compound & theory & remark & result \\
\hline
lone Al adatom on an Ag-doped Al(111) surface (1/4 of top-layer sites substituted) & transition-state theory on PBEsol with r2SCAN+rVV10's prefactor & not checked against measurements; the added element's arrangement is assumed; the prefactor is assumed, and may be tenfold off & atomic exchange rate per path, adatom with surface atom, at 25 °C 240000 s⁻¹; atomic exchange rate per path, adatom with surface atom, at 100 °C 6.9e+06 s⁻¹; atomic exchange rate per path, adatom with surface atom, at 250 °C 3.2e+08 s⁻¹; atomic exchange rate per path, adatom with surface atom, at 400 °C 2.7e+09 s⁻¹ \\
osmium adatom on ruthenium (10-10) & transition-state theory on PBEsol & the same calculation in r2SCAN+rVV10 missed its lab check on barriers; functionals disagree on its spin; the prefactor is assumed, and may be tenfold off & atomic exchange rate per path, adatom with surface atom, at 25 °C 1.7e-17 s⁻¹; atomic exchange rate per path, adatom with surface atom, at 100 °C 1.3e-11 s⁻¹; atomic exchange rate per path, adatom with surface atom, at 250 °C 6.3e-05 s⁻¹; atomic exchange rate per path, adatom with surface atom, at 400 °C 0.32 s⁻¹ \\
a single W adatom on Au(111) under 3% of biaxial compression & transition-state theory on RPBE with r2SCAN+rVV10's prefactor & not checked against measurements; the adatom is metastable, as it's lower once it enters or rearranges the surface; the prefactor is assumed, and may be tenfold off & atomic exchange rate per path, adatom with surface atom, at 25 °C 4.7e+09 s⁻¹; atomic exchange rate per path, adatom with surface atom, at 100 °C 1.6e+10 s⁻¹; atomic exchange rate per path, adatom with surface atom, at 250 °C 6.1e+10 s⁻¹ \\